With PBEsol + non-self-consistent spin-orbit coupling on rescaled r²SCAN geometries, we obtain for a freestanding nanowire (growth direction [100], diameter 0.57 nm) of osmium monosilicide in Pm3̄m, cubic (6 atoms per unit cell, composition Os₃Si₃, T = 300 K, transport along the wire axis) (remark: not checked against measurements; functionals differ widely on its moments; its moments gain little, and may vanish with more k-points; run without spin, though it may be magnetic) a ballistic conductance (Fermi level shifted by -0.2 eV) of 2.13 G₀, a ballistic conductance (Fermi level shifted by -0.1 eV) of 2.07 G₀, a ballistic conductance (Fermi level shifted by +0.1 eV) of 4.10 G₀ and a ballistic conductance (Fermi level shifted by +0.2 eV) of 4.72 G₀. Calculations on a freestanding nanowire (growth direction [110], diameter 0.56 nm) of Al3 Hf1 in I4/mmm, tetragonal (tI8 D0₂₂ lattice, 8 atoms per period, as Al₆Hf₂, at 300 K, current parallel to the wire) with PBEsol + non-self-consistent spin-orbit coupling on rescaled r²SCAN geometries (remark: not checked against measurements; partly reconstructed from the ideal cut; functionals differ widely on its moments) yield a ballistic conductance (Fermi level shifted by -0.2 eV) of 3.03 G₀, a ballistic conductance (Fermi level shifted by -0.1 eV) of 3.10 G₀, a ballistic conductance (Fermi level shifted by +0.1 eV) of 3.43 G₀ and a ballistic conductance (Fermi level shifted by +0.2 eV) of 3.10 G₀.